According to r2SCAN, an O atom (bonded to 1 In and 2 Ga; 3.87 Å from the defect) at interstitial H (charge +1; as a hydroxyl; nearest metals Ga at 2.5 Å, Ga at 2.5 Å, Ga at 2.7 Å, Ga at 2.7 Å and Ga at 2.8 Å) in a-In–Ga–Zn–O with cation ratio In:Ga:Zn = 1:4:1 (remark: such values missed their lab check; a learned potential made the glass) has a ¹⁷O quadrupole coupling C_Q (eQV_zz/h) of 5.22 MHz and a quadrupolar asymmetry parameter η<sub>Q</sub> of 0.26.
According to LAK on r²SCAN geometries, an O atom (bonded to 2 In and 1 Ga; 3.67 Å from the defect) at interstitial H (charge +1; as a hydroxyl; nearest metals In at 2.6 Å, In at 2.8 Å, In at 2.8 Å, In at 3.0 Å and Ga at 3.1 Å) in a-In–Ga–Zn–O with cation ratio In:Ga:Zn = 2:1:1 (remark: such values missed their lab check; a learned potential made the glass) has a ¹⁷O quadrupole coupling C_Q (eQV_zz/h) of 3.95 MHz.
At the LAK on r²SCAN geometries level, an O atom (bonded to 1 In, 1 Ga and 1 Zn; 2.80 Å from the defect) at interstitial H (charge -1; as H on metal; nearest metals Zn at 1.6 Å, Zn at 1.7 Å, Ga at 2.5 Å, Ga at 2.8 Å and In at 3.5 Å) in amorphous-phase InGaZnO<sub>4</sub> (remark: such values missed their lab check; a learned potential made the glass; usually not the lowest form at this charge; includes a lasting rearrangement of the glass) shows a ¹⁷O quadrupole coupling C_Q (eQV_zz/h) of 4.43 MHz.
According to LAK on r²SCAN geometries, an O atom (bonded to 1 In, 1 Ga and 2 Zn; 2.61 Å from the defect) at interstitial H (charge -1; as H on metal; nearest metals In at 1.7 Å, Ga at 1.9 Å, Zn at 2.9 Å, Ga at 3.0 Å and Ga at 3.2 Å) in a-In–Ga–Zn–O with cation ratio In:Ga:Zn = 3:1:2 (remark: such values missed their lab check; a learned potential made the glass; usually not the lowest form at this charge) has a ¹⁷O quadrupole coupling C_Q (eQV_zz/h) of -2.80 MHz.
At the LAK on r²SCAN geometries level, an O atom (bonded to 3 In and 1 Ga at 1.97 to 2.30 Å) in amorphous In-Ga mixed oxide with a molar In-to-Ga ratio of 3:1 (defect-free, quenched sample 2) (remark: such values missed their lab check; a learned potential made the glass) shows a ¹⁷O quadrupole coupling C_Q (eQV_zz/h) of 2.26 MHz.
According to LAK on r²SCAN geometries, an O atom (bonded to 3 In and 1 Zn; 3.86 Å from the defect) at interstitial H (charge +1; as a hydroxyl; nearest metals Ga at 2.5 Å, Zn at 2.6 Å, In at 2.8 Å, In at 2.8 Å and In at 3.0 Å) in a-In–Ga–Zn–O with cation ratio In:Ga:Zn = 2:2:1 (remark: such values missed their lab check; a learned potential made the glass) has a ¹⁷O quadrupole coupling C_Q (eQV_zz/h) of -2.37 MHz.
At the LAK on r²SCAN geometries level, an O atom (bonded to 2 Ga and 1 Zn at 1.81 to 2.07 Å) (the higher in coupling of 2 such) in a-In–Ga–Zn–O with cation ratio In:Ga:Zn = 1:3:2 (defect-free, quenched sample 7) (remark: such values missed their lab check; a learned potential made the glass) shows a ¹⁷O quadrupole coupling C_Q (eQV_zz/h) of 4.92 MHz.
At the LAK on r²SCAN geometries level, an O atom (bonded to 2 Ga and 1 Zn; 2.59 Å from the defect) at interstitial H (charge -1; as H on metal; nearest metals Ga at 1.6 Å, Ga at 2.4 Å, In at 2.4 Å, Zn at 2.5 Å and Zn at 3.2 Å) in a-In–Ga–Zn–O with cation ratio In:Ga:Zn = 1:1:2 (remark: such values missed their lab check; a learned potential made the glass; usually not the lowest form at this charge) shows a ¹⁷O quadrupole coupling C_Q (eQV_zz/h) of 6.58 MHz.
At the HSE06 on r²SCAN geometries level, an O atom (bonded to 3 In and 1 Ga; 2.84 Å from the defect) at an O vacancy (charge +2; the missing O was bonded to 1 In, 1 Ga and 2 Zn; nearest metals Zn at 2.0 Å, Zn at 2.3 Å, In at 2.6 Å, Ga at 2.9 Å and Ga at 3.2 Å) in a-In–Ga–Zn–O with cation ratio In:Ga:Zn = 5:1:3 (remark: such values missed their lab check; a learned potential made the glass; includes a lasting rearrangement of the glass; the sign means little, as η is near 1) shows a ¹⁷O quadrupole coupling C_Q (eQV_zz/h) of 2.64 MHz.
At the LAK on r²SCAN geometries level, an O atom (bonded to 4 Zn; to 1 Ga and 3 Zn without the defect; 2.36 Å from the defect) at an O vacancy holding one H (charge -1; as H on metal; the missing O was bonded to 1 Ga and 3 Zn; nearest metals Zn at 1.5 Å, Zn at 1.6 Å, Zn at 1.8 Å, Zn at 2.0 Å and Zn at 3.3 Å) in amorphous Ga-Zn mixed oxide with a molar Ga-to-Zn ratio of 1:2 (remark: such values missed their lab check; a learned potential made the glass; metals trap two of the electrons, and in HSE06 such forms are almost never as stable as charge +1) shows a ¹⁷O quadrupole coupling C_Q (eQV_zz/h) of -1.57 MHz.
At the r²SCAN with semicore states level, an O atom (bonded to 1 Ga and 3 Zn at 1.90 to 2.02 Å) in a-In–Ga–Zn–O with cation ratio In:Ga:Zn = 1:3:6 (defect-free, quenched sample 4) (remark: such values missed their lab check; a learned potential made the glass) shows a ¹⁷O quadrupole coupling C_Q (eQV_zz/h) of -2.49 MHz.
At the r2SCAN level, an O atom (bonded to 2 Ga and 1 Zn at 1.85 to 2.01 Å) in amorphous Ga-Zn mixed oxide with a molar Ga-to-Zn ratio of 5:1 (defect-free, quenched sample 2) (remark: such values missed their lab check; a learned potential made the glass) shows a ¹⁷O quadrupole coupling C_Q (eQV_zz/h) of 5.43 MHz and a quadrupolar asymmetry parameter η<sub>Q</sub> of 0.81.
According to r2SCAN, an O atom (bonded to 3 In; to 3 In and 1 Zn without the defect; 2.50 Å from the defect) at an O vacancy holding two H (charge +2; as one H on metal and a hydroxyl; the missing O was bonded to 1 In, 1 Ga and 2 Zn; nearest metals Ga at 1.8 Å, Zn at 2.1 Å, In at 2.5 Å, Zn at 2.9 Å and Zn at 3.5 Å) in a-In–Ga–Zn–O with cation ratio In:Ga:Zn = 4:2:3 (remark: such values missed their lab check; a learned potential made the glass) has a ¹⁷O quadrupole coupling C_Q (eQV_zz/h) of 4.34 MHz and a quadrupolar asymmetry parameter η<sub>Q</sub> of 0.49.
At the r2SCAN level, an O atom (bonded to 1 In, 1 Ga and 1 Zn at 1.86 to 2.18 Å) in amorphous In-Ga-Zn oxide (In:Ga:Zn = 2:1:2) (defect-free, quenched sample 4) (remark: such values missed their lab check; a learned potential made the glass) shows a ¹⁷O quadrupole coupling C_Q (eQV_zz/h) of 4.63 MHz and a quadrupolar asymmetry parameter η<sub>Q</sub> of 0.62.
At the HSE06 on r²SCAN geometries level, an O atom (bonded to 4 In; 3.64 Å from the defect) at interstitial H (charge -1; as H on metal; nearest metals Zn at 1.7 Å, In at 2.3 Å, In at 2.4 Å, In at 2.5 Å and In at 3.0 Å) in amorphous In-Ga-Zn oxide (In:Ga:Zn = 4:1:1) (remark: such values missed their lab check; a learned potential made the glass; usually not the lowest form at this charge; includes a lasting rearrangement of the glass) shows a ¹⁷O quadrupole coupling C_Q (eQV_zz/h) of 3.30 MHz.
At the r²SCAN with semicore states level, an O atom (bonded to 2 In, 1 Ga and 1 Zn at 1.91 to 2.38 Å) in a-In–Ga–Zn–O with cation ratio In:Ga:Zn = 2:1:3 (defect-free, quenched sample 1) (remark: such values missed their lab check; a learned potential made the glass) shows a ¹⁷O quadrupole coupling C_Q (eQV_zz/h) of 3.65 MHz.
According to r2SCAN, an O atom (bonded to 3 In at 2.12 to 2.26 Å) in amorphous-phase In<sub>2</sub>O<sub>3</sub> (defect-free, quenched sample 3) (remark: such values missed their lab check; a learned potential made the glass; the sign means little, as η is near 1) has a ¹⁷O quadrupole coupling C_Q (eQV_zz/h) of 1.69 MHz and a quadrupolar asymmetry parameter η<sub>Q</sub> of 0.97.
At the HSE06 on r²SCAN geometries level, an O atom (of a hydroxyl; neighbours Zn at 2.05 Å (which has 4 O), Zn at 2.06 Å (4 O), Zn at 2.08 Å (5 O); H at 0.985 Å; 0.98 Å from the defect) at interstitial H (charge +1; as a hydroxyl; nearest metals Zn at 2.5 Å, Zn at 2.5 Å, Zn at 2.6 Å, Zn at 2.6 Å and Zn at 2.6 Å) in amorphous In-Zn oxide (In:Zn = 1:3) (remark: such values missed their lab check; a learned potential made the glass; includes a lasting rearrangement of the glass) shows a ¹⁷O quadrupole coupling C_Q (eQV_zz/h) of -4.70 MHz and a quadrupolar asymmetry parameter η<sub>Q</sub> of 0.87.
According to r2SCAN, an O atom (bonded to 1 In and 3 Zn; 3.36 Å from the defect) at an O vacancy (charge 0; the missing O was bonded to 1 In and 3 Zn; nearest metals Zn at 1.5 Å, Zn at 1.7 Å, Zn at 1.8 Å, In at 2.3 Å and Zn at 3.3 Å) in a-In–Ga–Zn–O with cation ratio In:Ga:Zn = 1:1:4 (remark: such values missed their lab check; a learned potential made the glass) has a ¹⁷O quadrupole coupling C_Q (eQV_zz/h) of 1.99 MHz and a quadrupolar asymmetry parameter η<sub>Q</sub> of 0.85.
According to r2SCAN, an O atom (bonded to 1 Ga and 2 Zn at 1.80 to 1.91 Å) in amorphous Ga-Zn oxide (Ga:Zn = 1:5) (defect-free, quenched sample 1) (remark: such values missed their lab check; a learned potential made the glass; the sign means little, as η is near 1) has a ¹⁷O quadrupole coupling C_Q (eQV_zz/h) of -2.50 MHz and a quadrupolar asymmetry parameter η<sub>Q</sub> of 0.91.
At the r2SCAN level, an O atom (bonded to 1 In and 2 Ga; 3.06 Å from the defect) at an O vacancy holding two H (charge +2; as one H on metal and a hydroxyl; the missing O was bonded to 2 In, 1 Ga and 1 Zn; nearest metals Ga at 1.9 Å, Zn at 2.4 Å, In at 2.7 Å, In at 3.0 Å and In at 3.7 Å) in a-In–Ga–Zn–O with cation ratio In:Ga:Zn = 3:2:1 (remark: such values missed their lab check; a learned potential made the glass; the sign means little, as η is near 1) shows a ¹⁷O quadrupole coupling C_Q (eQV_zz/h) of 4.78 MHz and a quadrupolar asymmetry parameter η<sub>Q</sub> of 0.91.
At the r2SCAN level, an O atom (bonded to 4 In; 3.14 Å from the defect) at an O vacancy (charge +2; the missing O was bonded to 4 In; nearest metals In at 2.3 Å, In at 2.4 Å, In at 2.4 Å, In at 2.8 Å and In at 3.4 Å) in amorphous In-Ga-Zn oxide (In:Ga:Zn = 10:1:1) (remark: such values missed their lab check; a learned potential made the glass) shows a ¹⁷O quadrupole coupling C_Q (eQV_zz/h) of -2.05 MHz and a quadrupolar asymmetry parameter η<sub>Q</sub> of 0.10.
At the LAK on r²SCAN geometries level, an O atom (bonded to 3 In and 1 Zn; 2.81 Å from the defect) at an O vacancy holding one H (charge +1; as H on metal; the missing O was bonded to 2 In and 2 Zn; nearest metals Zn at 2.0 Å, In at 2.1 Å, In at 2.4 Å, Zn at 2.6 Å and Zn at 3.1 Å) in a-In–Ga–Zn–O with cation ratio In:Ga:Zn = 3:1:1 (remark: such values missed their lab check; a learned potential made the glass) shows a ¹⁷O quadrupole coupling C_Q (eQV_zz/h) of 2.16 MHz.
At the r²SCAN with semicore states level, an O atom (bonded to 1 In and 2 Ga at 1.85 to 2.09 Å) (the higher in coupling of 2 such) in amorphous In-Ga mixed oxide with a molar In-to-Ga ratio of 1:1 (defect-free, quenched sample 4) (remark: such values missed their lab check; a learned potential made the glass) shows a ¹⁷O quadrupole coupling C_Q (eQV_zz/h) of 5.10 MHz.